infinite-layer SrCuO2 in P4/mmm, tetragonal, at a pressure of 4 GPa
functional: r2SCAN
density of states within about 0.2 eV of the Fermi level: 0.171 states/eV per atom
mean Fermi velocity: 6.976 10⁵ m/s

WAs2 in I4/mcm
functional: rev-vdW-DF2
density of states within about 0.2 eV of the Fermi level: 0.614 states/eV per atom
shear modulus (Hill average): 71.48 GPa
Young's modulus (Hill average): 185.9 GPa
elastic constant C11: 268.7 GPa
elastic constant C12: 69.66 GPa
elastic constant C13: 123.8 GPa

NbS2 in R-3m, rhombohedral, (0001) biaxial strain, ε = -1.2%
functional: r2SCAN+D3(BJ)
density of states within about 0.2 eV of the Fermi level: 0.573 states/eV per atom
mean Fermi velocity: 4.551 10⁵ m/s
energy relative to the unstrained cell: 3.425 meV/atom
mean in-plane stress, positive in tension: -2.370 GPa

Ti2CoPtSi2 in R3m, rhombohedral, in the Ti2CoNiSi2 lattice
functional: HSE06
density of states within about 0.2 eV of the Fermi level: 0.387 states/eV per atom

Mg2HfAl in P4/mmm, tetragonal, in the Mg2HfIn lattice
functional: r2SCAN
density of states within about 0.2 eV of the Fermi level: 0.414 states/eV per atom
mean Fermi velocity: 5.567 10⁵ m/s

Cu7Cd in Fm-3m, cubic, at a pressure of 20 GPa
functional: M06-SX
density of states within about 0.2 eV of the Fermi level: 0.196 states/eV per atom

FeGaZn in Pmmm
functional: LDA
density of states within about 0.2 eV of the Fermi level: 0.585 states/eV per atom
mean Fermi velocity: 3.807 10⁵ m/s
spin polarisation near the Fermi level: -37.05 %
largest spin moment on one atom: 1.119 μB

1T-HfTe2 in P-3m1, trigonal, under uniaxial strain of -1.6% in the [11-20] direction
functional: r2SCAN+rVV10
density of states within about 0.2 eV of the Fermi level: 0.189 states/eV per atom
mean Fermi velocity: 4.032 10⁵ m/s

Ag2Cu3Al5 in Cm, monoclinic, (100) biaxial strain, ε = -2.4%
functional: PBEsol
density of states within about 0.2 eV of the Fermi level: 0.226 states/eV per atom
energy relative to the unstrained cell: 12.11 meV/atom
mean in-plane stress, positive in tension: -5.388 GPa

In2Te3 in P3m1
functional: vdW-DF-C09
density of states within about 0.2 eV of the Fermi level: 0.427 states/eV per atom
energy relative to the F-43m structure: 186.4 meV/atom

α-Fe, under uniaxial strain of -0.8% in the [111] direction
functional: TPSS
density of states within about 0.2 eV of the Fermi level: 0.872 states/eV per atom
mean Fermi velocity: 4.203 10⁵ m/s
spin polarisation near the Fermi level: 45.64 %
largest spin moment on one atom: 2.280 μB
measured: unstrained Fe (bcc, Im-3m): ordered moment 2.2 μB (for Fe, 0 K, neutron diffraction)

LaCuSi in P4/nmm, tetragonal
functional: PBEsol
density of states within about 0.2 eV of the Fermi level: 0.652 states/eV per atom

Nb2AlC MAX phase in P63/mmc, hexagonal, shear strain of +1.2% between the [1-100] and [11-20] directions
functional: optPBE-vdW
density of states within about 0.2 eV of the Fermi level: 0.412 states/eV per atom
energy relative to the unstrained cell: 0.706 meV/atom
shear stress: 1.275 GPa

VAu2 in Immm, orthorhombic
functional: WC
remark: not the ground state
density of states within about 0.2 eV of the Fermi level: 1.073 states/eV per atom
mean Fermi velocity: 2.250 10⁵ m/s
spin polarisation near the Fermi level: 69.96 %
largest spin moment on one atom: 1.432 μB

Ni4VSi3 in Cmm2, orthorhombic
functional: OFR2
density of states within about 0.2 eV of the Fermi level: 0.702 states/eV per atom

Ru2NiAl2 in I4mm, tetragonal, under uniaxial strain of +1.2% in the [001] direction
functional: LAK
density of states within about 0.2 eV of the Fermi level: 0.909 states/eV per atom

LaIrGe2 in Cmcm, orthorhombic
functional: PBEsol
density of states within about 0.2 eV of the Fermi level: 0.526 states/eV per atom
shear modulus (Hill average): 44.59 GPa
Young's modulus (Hill average): 118.6 GPa
Poisson's ratio (Hill average): 0.330
longitudinal speed of sound in a polycrystal: 4.258 km/s
transverse speed of sound in a polycrystal: 2.143 km/s

Na6CdSn2 in C2/m, monoclinic, at a pressure of 6 GPa
functional: PBEsol+SOC
density of states within about 0.2 eV of the Fermi level: 0.178 states/eV per atom

TiCo2PtSi5 in P3m1
functional: MS2
density of states within about 0.2 eV of the Fermi level: 0.438 states/eV per atom

AlB2-type ZrB2 in P6/mmm, -1% uniaxial strain along [0001]
functional: PBEsol
density of states within about 0.2 eV of the Fermi level: 0.111 states/eV per atom
energy relative to the unstrained cell: 1.313 meV/atom
uniaxial stress, positive in tension: -4.081 GPa

AlCu5 in P2/m, monoclinic
functional: LDA
density of states within about 0.2 eV of the Fermi level: 0.286 states/eV per atom

ScInB2N4 in P4/mmm
functional: r2SCAN
density of states within about 0.2 eV of the Fermi level: 0.191 states/eV per atom

TaHfW4 in C2/m, monoclinic, in the TaNbW4 lattice
functional: r2SCAN
density of states within about 0.2 eV of the Fermi level: 0.590 states/eV per atom

XA-type Fe2CoSi
functional: PBEsol
density of states within about 0.2 eV of the Fermi level: 0.412 states/eV per atom
mean Fermi velocity: 4.070 10⁵ m/s
spin polarisation near the Fermi level: 47.19 %
shear modulus (Hill average): 103.3 GPa
Young's modulus (Hill average): 272.0 GPa
elastic constant C11: 321.4 GPa